Calculations on polar orthorhombic (Pca21) Hf0.5Zr0.5O2 with Sc on 12.5% of the cation sites and compensating vacancies on 3.12% of the O sites ((111) film at 0% biaxial strain, one quasi-random Hf14Zr14Sc4O62 cell, uniform polarization reversal through the tetragonal structure) with DFT (PBEsol) (remark: the same calculation in r2SCAN+rVV10 missed its lab check; real films switch at far lower fields) yield an intrinsic coercive field from max. dE/dP along the path, forward switching of 5.7 MV/cm and an intrinsic switching field from the maximum slope of the energy path, backward of 5.8 MV/cm.